Within PBEsol, Cs$_2$LiCu$_5$Se$_6$ [P4$_2$/nnm] (wavelength: 555, thickness: 200) is found to have a lowest of the three principal plasma energies of 2.05 eV, a second-highest principal plasma energy divided by the highest of 1, an optical reflectance for 555 nm light of 8 %, a −ε$_1$/ε$_2$ at 555 nm of 0.00, a L* of 37 and a CIELAB a* of 19.
Within r2SCAN, PaTcGe [Pnma] is found to have a cell volume per atom of 18.8 A^3/atom.